{"formula": "WMo3N4", "sg": "Cm", "xc": "GGA-PBEsol", "electronic density of states near the Fermi level (within about 0.4 eV) [states/eV per atom]": 0.394}
{"formula": "KCNS", "sg": "Pbcm", "case": "(010) surface plane, 13.1 Å slab", "xc": "MACE-MPA-0 (machine-learned potential)", "surface formation energy [J/m^2]": 0.20}